Relaxed structures from a DFT study of the aqueous equilibrium [Zr(OH)4(H2O)2] + C3H7NO3 ⇌ [Zr(C3H6NO3)(OH)3(H2O)2] + H2O; ligand, in any protonation state: L-serinate

They can include metastable forms and fragments. Learned potentials proposed many of the starting structures.

A dissolved species (3 C, 11 H, 1 N, 7 O and 1 Zr atoms, singlet), relaxed in B3LYP-D4 in a continuum of water:
23
pbc="F F F"
Zr 0.108 -1.862 -0.215
N -0.252 0.063 1.196
C -1.023 1.157 0.566
C -0.193 2.418 0.357
O 0.839 2.153 -0.599
C -1.628 0.682 -0.769
O -1.229 -0.47 -1.191
O -2.436 1.398 -1.366
H -0.761 -0.296 2.007
H 0.639 0.406 1.562
H -1.867 1.443 1.212
H -0.849 3.223 -0.009
H 0.246 2.727 1.319
O -1.442 -2.884 0.541
O 1.472 -2.358 1.157
O 0.583 -2.986 -1.815
O 1.642 -0.339 -1.098
H 1.457 2.899 -0.633
H -2.365 -2.851 0.255
H 1.914 -1.888 1.875
H 1.126 -2.764 -2.583
H 1.455 0.622 -0.928
H 2.564 -0.491 -0.839

A dissolved species (3 C, 13 H, 1 N, 8 O and 1 Zr atoms, singlet), relaxed in B3LYP-D4 in a continuum of water:
26
pbc="F F F"
Zr 1.103 1.222 -1.356
N -0.97 -1.946 -0.213
C -1.865 -1.015 0.484
C -1.507 -0.927 1.974
O -0.174 -0.477 2.226
C -1.87 0.38 -0.163
O -2.766 1.172 0.153
O -0.937 0.658 -1.005
H -1.306 -2.109 -1.165
H -0.99 -2.856 0.255
H -2.914 -1.358 0.455
H -2.182 -0.213 2.463
H -1.653 -1.917 2.434
O 3.094 1.356 -1.064
O 0.899 1.61 0.939
O 1.034 0.635 -3.271
O 1.407 -0.921 -0.643
O 0.761 3.175 -1.631
H 0.451 -1.199 2.055
H 3.674 0.684 -0.682
H 1.721 1.858 1.389
H 0.5 0.866 1.467
H 1.506 -0.08 -3.719
H 2.029 -1.099 0.078
H 0.503 -1.383 -0.409
H 0.451 3.882 -1.051

A dissolved species (3 C, 9 H, 1 N, 6 O and 1 Zr atoms, singlet), relaxed in B3LYP-D4 in a continuum of water:
20
pbc="F F F"
Zr 1.039 1.005 -0.468
N -1.092 -0.02 -0.865
C -1.487 -0.543 0.457
C -0.508 -1.659 0.814
O 0.808 -1.079 0.725
C -1.326 0.608 1.464
O -0.349 1.407 1.18
O -2.047 0.7 2.458
H -1.076 -0.773 -1.559
H -1.773 0.669 -1.197
H -2.515 -0.932 0.486
H -0.692 -2.036 1.83
H -0.602 -2.482 0.09
O 2.683 1.284 0.637
O 1.697 -0.093 -1.996
O 0.718 2.76 -1.352
H 1.483 -1.765 0.602
H 2.981 0.838 1.442
H 1.358 -0.873 -2.454
H 0.701 2.985 -2.292

A dissolved species (3 C, 11 H, 1 N, 7 O and 1 Zr atoms, singlet), relaxed in B3LYP-D4 in a continuum of water:
23
pbc="F F F"
Zr -1.554 -0.906 -0.308
N 1.478 1.382 -0.72
C 1.901 0.315 0.234
C 1.116 0.415 1.544
O -0.303 0.375 1.35
C 1.737 -1.069 -0.43
O 0.541 -1.413 -0.738
O 2.737 -1.772 -0.612
H 0.453 1.226 -1.06
H 1.54 2.31 -0.28
H 2.962 0.464 0.466
H 1.399 -0.433 2.183
H 1.381 1.349 2.061
O -3.137 0.15 0.386
O -2.371 -2.052 -1.741
O -1.554 -2.289 1.166
O -0.989 0.786 -1.467
H 2.089 1.4 -1.545
H -0.667 1.273 1.395
H -3.343 1.067 0.159
H -2.699 -1.748 -2.598
H -1.123 -2.373 2.026
H -1.594 1.542 -1.472

A dissolved species with 12 outer waters (3 C, 35 H, 1 N, 19 O and 1 Zr atoms, singlet), relaxed in B3LYP-D4 in a continuum of water:
59
pbc="F F F"
Zr -1.441 -0.803 0.469
N -1.411 1.346 1.563
C -1.86 2.469 0.718
C -0.733 3.465 0.43
O 0.4 2.835 -0.167
C -2.495 1.938 -0.58
O -2.446 0.657 -0.751
O -3.015 2.721 -1.379
H -2.059 1.221 2.352
H -0.492 1.531 1.971
H -2.653 3.039 1.228
H -1.114 4.243 -0.248
H -0.43 3.943 1.373
O -3.041 -1.385 1.505
O -0.034 -1.338 1.9
O -1.291 -2.239 -0.899
O 0.372 0.176 -0.571
H 1.171 2.851 0.469
H -3.395 -2.302 1.6
H -0.374 -1.667 2.745
H -1.007 -2.305 -1.842
H 0.44 1.158 -0.445
H 1.28 -0.209 -0.428
O 3.372 -0.075 -2.784
H 3.561 0.891 -2.726
H 3.262 -0.365 -1.854
O 0.928 2.978 -2.882
H 0.691 2.978 -1.927
H 0.75 2.058 -3.171
O -3.686 0.427 3.434
H -3.514 -0.307 2.791
H -3.37 0.091 4.286
O 1.549 -3.24 0.687
H 0.937 -2.624 1.163
H 1.005 -3.613 -0.024
O -0.505 -2.35 -3.534
H 0.18 -3.022 -3.672
H -0.03 -1.484 -3.584
O 2.799 -0.924 -0.153
H 2.876 -0.529 0.743
H 2.474 -1.84 0.027
O -1.632 -4.708 0.174
H -0.853 -4.881 0.725
H -1.462 -3.816 -0.231
O 2.19 0.107 2.351
H 1.34 -0.407 2.247
H 2.559 -0.15 3.208
O 2.358 2.717 1.598
H 3.239 2.823 1.208
H 2.315 1.773 1.898
O -3.847 -4.01 1.634
H -3.046 -4.353 1.162
H -3.798 -4.387 2.525
O 0.664 0.136 -3.335
H 1.644 0.011 -3.269
H 0.395 0.138 -2.39
O 3.658 2.696 -2.72
H 3.937 3.033 -1.855
H 2.685 2.88 -2.765

A dissolved species with 12 outer waters (3 C, 35 H, 1 N, 19 O and 1 Zr atoms, singlet), relaxed in B3LYP-D4 in a continuum of water:
59
pbc="F F F"
Zr -1.22 -0.737 -0.892
N -1.76 0.79 0.898
C -2.042 2.173 0.465
C -0.984 3.164 0.964
O 0.316 2.904 0.438
C -2.173 2.231 -1.067
O -1.909 1.139 -1.701
O -2.493 3.288 -1.622
H -2.598 0.372 1.319
H -1.041 0.77 1.624
H -3.007 2.514 0.874
H -1.296 4.186 0.707
H -0.924 3.085 2.06
O -3.079 -1.517 -0.959
O -0.522 -1.842 0.652
O -0.35 -1.553 -2.526
O 0.705 0.485 -0.765
H 0.426 3.399 -0.422
H -3.744 -1.422 -1.655
H 0.188 -1.482 1.242
H 0.498 -2.038 -2.446
H 0.675 1.333 -0.262
H 1.524 -0.012 -0.498
O -2.082 -2.555 2.737
H -2.219 -3.514 2.749
H -1.542 -2.373 1.92
O -0.184 -1.614 4.514
H -0.901 -2.018 3.966
H 0.134 -2.33 5.083
O -0.001 0.332 -4.448
H 0.364 -0.113 -5.227
H -0.124 -0.386 -3.77
O 2.804 -1.048 -0.071
H 2.441 -1.321 0.795
H 2.639 -1.795 -0.696
O 1.408 -0.928 2.364
H 0.942 -1.147 3.205
H 1.584 0.045 2.379
O 1.662 2.29 -3.52
H 2.3 1.84 -2.946
H 1.068 1.566 -3.849
O 4.334 1.143 0.626
H 3.908 0.345 0.24
H 4.433 1.76 -0.115
O 0.394 4.129 -1.942
H -0.56 4.057 -2.121
H 0.819 3.464 -2.542
O 2.121 1.74 2.236
H 2.936 1.61 1.698
H 1.511 2.219 1.636
O 0.457 -4.279 -0.023
H -0.259 -4.806 -0.41
H 0.034 -3.419 0.239
O 2.004 -2.983 -1.833
H 1.497 -3.594 -1.236
H 2.593 -3.544 -2.359
O -4.215 -1.106 1.564
H -3.919 -1.266 0.639
H -3.575 -1.63 2.091

A dissolved species with 12 outer waters (3 C, 33 H, 1 N, 18 O and 1 Zr atoms, singlet), relaxed in B3LYP-D4 in a continuum of water:
56
pbc="F F F"
Zr -0.078 0.022 -1.199
N -2.293 -0.803 -1.459
C -2.707 -1.18 -0.098
C -1.79 -2.33 0.337
O -0.442 -1.919 0.081
C -2.435 0.018 0.815
O -1.399 0.707 0.472
O -3.134 0.235 1.813
H -2.347 -1.604 -2.098
H -2.884 -0.054 -1.84
H -3.761 -1.487 -0.024
H -1.925 -2.563 1.402
H -2.019 -3.226 -0.261
O 1.622 0.137 -0.161
O 0.375 -1.118 -2.79
O -0.274 1.816 -2.061
H 0.152 -2.082 0.875
H 1.752 0.073 0.807
H -0.243 -1.787 -3.159
H 0.006 2.671 -1.655
O 1.666 3.78 1.555
H 1.675 4.596 2.077
H 0.989 3.193 1.985
O -2.449 1.895 3.908
H -2.749 1.347 3.142
H -2.983 2.702 3.866
O 2.039 0.204 2.667
H 2.8 0.797 2.453
H 1.268 0.813 2.758
O -0.066 1.955 2.522
H -0.799 2.073 3.169
H -0.52 1.555 1.743
O -2.996 2.049 -2.561
H -3.128 2.151 -3.515
H -2.016 2.021 -2.443
O -1.502 -3.109 -3.332
H -1.017 -3.79 -2.802
H -1.663 -3.517 -4.195
O 0.577 4.19 -0.954
H -0.171 4.792 -0.824
H 0.965 4.071 -0.053
O 1.092 -2.315 2.165
H 1.534 -1.455 2.367
H 1.812 -2.934 1.968
O 3.9 2.095 1.833
H 4.053 1.807 0.905
H 3.188 2.77 1.754
O 3.987 1.238 -0.837
H 4.611 0.524 -1.034
H 3.115 0.786 -0.685
O 0.018 -4.787 -1.768
H -0.355 -4.777 -0.874
H 0.816 -4.204 -1.718
O 2.139 -3.027 -1.861
H 1.582 -2.282 -2.202
H 2.412 -2.736 -0.978

A dissolved species with 12 outer waters (3 C, 33 H, 1 N, 18 O and 1 Zr atoms, singlet), relaxed in B3LYP-D4 in a continuum of water:
56
pbc="F F F"
Zr -0.583 0.136 0.026
N -2.405 -1.157 -0.918
C -2.954 -1.858 0.257
C -1.848 -2.793 0.761
O -0.673 -1.986 0.896
C -3.237 -0.788 1.326
O -2.39 0.197 1.299
O -4.153 -0.903 2.137
H -2.107 -1.825 -1.635
H -3.099 -0.529 -1.337
H -3.867 -2.433 0.048
H -2.12 -3.245 1.726
H -1.673 -3.589 0.021
O 0.852 0.514 1.404
O 0.502 -0.513 -1.546
O -1.1 1.875 -0.871
H 0.185 -2.525 1.023
H 1.692 -0.006 1.425
H 0.695 0.148 -2.241
H -0.589 2.108 -1.679
O 3.886 0.214 -1.158
H 3.45 -0.265 -1.88
H 3.492 1.121 -1.186
O 1.566 -4.567 -1.227
H 0.971 -3.99 -1.771
H 2.412 -4.578 -1.7
O 1.553 -3.23 1.152
H 1.654 -3.719 0.296
H 2.2 -2.487 1.121
O -1.056 3.934 0.968
H -1.13 3.26 0.251
H -1.437 3.469 1.75
O 0.769 1.972 -2.943
H 1.528 2.337 -2.424
H 0.808 2.393 -3.814
O 2.758 2.73 -1.237
H 3.372 3.449 -1.45
H 2.344 2.97 -0.36
O -2.09 2.364 3.047
H -2.345 1.611 2.471
H -1.265 2.04 3.478
O 0.285 1.232 3.966
H 0.527 0.947 3.047
H 0.96 1.882 4.211
O -0.148 -2.915 -2.543
H -0.052 -2.896 -3.506
H 0.119 -2.006 -2.232
O -3.78 1.615 -1.547
H -3.917 2.012 -2.419
H -2.827 1.776 -1.342
O 3.15 -0.969 1.167
H 3.474 -0.559 0.32
H 3.883 -0.896 1.797
O 1.624 3.15 1.163
H 1.399 2.197 1.301
H 0.735 3.574 1.113

A dissolved species with 12 outer waters (3 C, 37 H, 1 N, 20 O and 1 Zr atoms, singlet), relaxed in B3LYP-D4 in a continuum of water:
62
pbc="F F F"
Zr -0.299 0.698 -1.733
N -2.472 -2.061 -0.004
C -3.098 -1.017 0.813
C -2.496 -0.965 2.225
O -1.099 -0.679 2.24
C -3.015 0.36 0.143
O -3.68 1.295 0.62
O -2.257 0.486 -0.881
H -2.965 -2.152 -0.897
H -2.549 -2.961 0.473
H -4.176 -1.206 0.964
H -3.012 -0.182 2.797
H -2.676 -1.931 2.722
O 1.652 0.619 -2.198
O 0.247 0.794 0.483
O -1.078 0.083 -3.509
O -0.162 -1.518 -1.148
O -0.493 2.707 -1.788
H -0.582 -1.532 2.253
H 2.134 -0.176 -2.53
H 1.2 0.608 0.725
H -0.3 0.231 1.096
H -0.537 -0.398 -4.152
H 0.634 -1.769 -0.615
H -1.009 -1.777 -0.609
H -1.219 3.126 -1.273
O -3.155 -1.732 -3.09
H -2.908 -2.505 -3.618
H -2.419 -1.088 -3.236
O 2.039 -2.16 0.318
H 2.75 -2.692 -0.069
H 2.445 -1.303 0.605
O 2.773 0.294 1.135
H 2.852 0.567 2.085
H 3.217 0.969 0.571
O -0.105 3.274 1.624
H 0.549 3.784 1.097
H -0.044 2.387 1.198
O 2.873 -1.648 -3.214
H 3.39 -2.105 -2.533
H 2.058 -2.197 -3.324
O 0.438 -2.924 -3.434
H 0.438 -3.871 -3.228
H 0.102 -2.483 -2.617
O 0.319 -2.936 2.288
H -0.206 -3.683 1.962
H 0.989 -2.765 1.583
O 3.417 2.085 -0.812
H 4.248 2.18 -1.3
H 2.807 1.558 -1.403
O 1.523 4.156 -0.523
H 0.826 3.679 -1.036
H 2.288 3.543 -0.57
O -0.026 1.393 3.841
H -0.061 2.16 3.235
H -0.436 0.659 3.333
O -2.406 3.734 0.047
H -2.924 2.912 0.208
H -1.668 3.677 0.693
O 2.688 1.001 3.752
H 2.936 0.292 4.364
H 1.707 1.103 3.852

A dissolved species with 12 outer waters (3 C, 37 H, 1 N, 20 O and 1 Zr atoms, singlet), relaxed in B3LYP-D4 in a continuum of water:
62
pbc="F F F"
Zr -0.421 0.091 -1.668
N -2.547 -2.473 0.346
C -3.077 -1.365 1.146
C -2.363 -1.271 2.502
O -0.969 -1.012 2.387
C -2.975 -0.028 0.402
O -3.495 0.98 0.908
O -2.341 -0.011 -0.712
H -3.074 -2.575 -0.528
H -2.649 -3.349 0.862
H -4.15 -1.498 1.376
H -2.818 -0.457 3.083
H -2.522 -2.214 3.051
O 1.51 -0.093 -2.202
O 0.168 0.522 0.488
O -1.301 -0.736 -3.311
O -0.237 -2.019 -0.794
O -0.613 2.077 -1.982
H -0.48 -1.873 2.339
H 2.019 -0.933 -2.228
H 1.139 0.489 0.698
H -0.276 -0.019 1.195
H -0.781 -1.205 -3.98
H 0.548 -2.114 -0.206
H -1.098 -2.248 -0.249
H -1.223 2.568 -1.382
O 2.153 2.412 2.949
H 1.459 2.89 2.425
H 1.685 2.054 3.718
O 0.413 -3.346 2.331
H -0.101 -4.034 1.881
H 1.115 -3.092 1.688
O 1.495 3.607 -1.114
H 0.769 3.064 -1.512
H 2.271 3.004 -1.14
O -2.137 3.305 0.031
H -1.346 3.406 0.606
H -2.618 2.517 0.369
O -3.394 -2.424 -2.679
H -3.219 -3.245 -3.162
H -2.64 -1.829 -2.914
O 0.499 -3.788 -2.766
H 0.386 -4.695 -2.444
H 0.103 -3.215 -2.065
O 2.779 0.433 1.166
H 3.172 0.884 0.384
H 2.659 1.126 1.862
O 0.247 6.356 2.263
H -0.428 6.873 1.794
H 1.075 6.835 2.096
O 0.337 3.723 1.367
H 0.811 3.713 0.495
H 0.321 4.666 1.647
O 2.202 -2.25 0.564
H 2.601 -2.407 -0.321
H 2.449 -1.334 0.819
O 3.386 1.562 -1.249
H 4.19 1.534 -1.788
H 2.728 0.953 -1.69
O 2.847 -2.557 -2.108
H 2.115 -3.133 -2.444
H 3.643 -2.804 -2.601

A dissolved species with 12 outer waters (3 C, 37 H, 1 N, 20 O and 1 Zr atoms, singlet), relaxed in B3LYP-D4 in a continuum of water:
62
pbc="F F F"
Zr -0.378 -0.175 -0.645
N -1.086 1.778 0.556
C -1.55 2.903 -0.279
C -0.697 4.158 -0.069
O 0.684 3.896 -0.314
C -1.577 2.497 -1.76
O -1.089 1.352 -2.057
O -2.057 3.281 -2.597
H -1.838 1.456 1.175
H -0.325 2.077 1.169
H -2.585 3.17 -0.015
H -1.053 4.947 -0.748
H -0.83 4.506 0.967
O -2.34 -0.594 -0.37
O 0.512 -0.521 1.181
O 0.538 -0.9 -2.381
O 1.421 1.316 -0.851
H 1.186 4.051 0.529
H -2.762 -1.292 -0.918
H 0.898 0.189 1.732
H 0.9 -0.222 -2.969
H 1.23 2.272 -0.679
H 2.244 1.092 -0.355
O -0.384 -2.524 -0.503
H -0.523 -2.816 0.428
H 0.463 -2.926 -0.797
O -2.556 -1.823 3.827
H -2.176 -1.443 4.634
H -1.787 -2.215 3.343
O 2.769 -2.015 0.866
H 2.69 -2.415 -0.028
H 1.911 -1.523 0.978
O 1.966 -3.962 2.681
H 2.048 -4.839 2.277
H 2.351 -3.338 2.018
O -1.304 -2.255 -3.849
H -0.905 -3.104 -4.092
H -0.605 -1.782 -3.323
O -3.425 0.16 1.991
H -3.102 -0.194 1.124
H -3.122 -0.498 2.655
O -0.514 -2.729 2.259
H 0.265 -3.272 2.517
H -0.121 -1.849 2.009
O 2.104 -2.928 -1.677
H 1.646 -2.16 -2.118
H 2.33 -3.563 -2.372
O 3.639 0.56 0.598
H 3.545 -0.424 0.655
H 4.56 0.745 0.363
O -1.893 2.351 -5.193
H -1.946 2.664 -4.257
H -1.522 1.459 -5.125
O -3.435 -2.495 -2.127
H -3.421 -3.385 -1.745
H -2.675 -2.478 -2.761
O 2.004 1.482 2.577
H 2.283 1.228 3.469
H 2.733 1.19 1.978
O 1.89 4.166 2.065
H 1.969 3.213 2.32
H 2.8 4.499 2.035

A dissolved species with 12 outer waters (3 C, 37 H, 1 N, 20 O and 1 Zr atoms, singlet), relaxed in B3LYP-D4 in a continuum of water:
62
pbc="F F F"
Zr -0.596 -0.408 0.027
N -1.005 1.482 1.465
C -1.48 2.706 0.786
C -0.518 3.881 0.973
O 0.793 3.564 0.508
C -1.74 2.42 -0.7
O -1.477 1.236 -1.108
O -2.182 3.318 -1.437
H -1.702 1.176 2.152
H -0.149 1.672 1.99
H -2.449 3.017 1.208
H -0.908 4.749 0.421
H -0.479 4.141 2.042
O -2.543 -0.772 0.596
O 0.551 -0.97 1.64
O -0.019 -1.011 -1.871
O 1.211 1.015 -0.337
H 1.42 3.606 1.277
H -2.863 -1.674 0.453
H 1.082 -0.335 2.161
H 0.236 -0.303 -2.506
H 1.134 1.962 -0.059
H 2.099 0.697 -0.044
O -0.791 -2.75 -0.005
H -0.728 -3.128 0.91
H -0.077 -3.177 -0.525
O -3.559 0.348 2.808
H -3.379 -0.257 3.542
H -3.247 -0.138 1.996
O -2.185 -1.977 -3.169
H -1.854 -2.575 -3.855
H -1.373 -1.66 -2.686
O 1.411 -3.211 -1.662
H 0.968 -2.356 -1.934
H 1.536 -3.739 -2.463
O 2.098 -4.677 2.381
H 2.382 -3.966 1.756
H 2.06 -5.482 1.843
O -1.777 2.388 -4.062
H -1.958 2.752 -3.164
H -2.401 1.629 -4.147
O 2.431 3.524 2.63
H 2.023 3.939 3.406
H 2.432 2.554 2.824
O 3.602 0.016 0.561
H 3.448 -0.962 0.534
H 4.468 0.181 0.161
O 2.422 0.802 2.894
H 3.009 0.542 2.143
H 2.842 0.441 3.689
O -3.474 0.205 -4.214
H -3.743 -0.026 -5.115
H -3.005 -0.599 -3.87
O 2.62 -2.519 0.731
H 2.338 -2.828 -0.159
H 1.833 -2.012 1.065
O -0.365 -3.327 2.623
H 0.432 -3.903 2.617
H 0.002 -2.419 2.483
O 0.58 1.005 -3.727
H -0.256 1.52 -3.87
H 0.82 0.672 -4.604
